DFT results

## AlRh2W (P4/mmm, no. 123)
PET-MAD-S 1.6 (machine-learned potential) results
bulk modulus: 215 GPa